{"compound": "tetragonal BaO3Ti", "space_group": "No. 99", "system": "+5.4% shear, axes [100] and [001]", "method": "rigid-ion Morse (force field)", "remark": "doubtful", "E_strain [meV/atom]": 15.30, "stress in shear [GPa]": 7.096}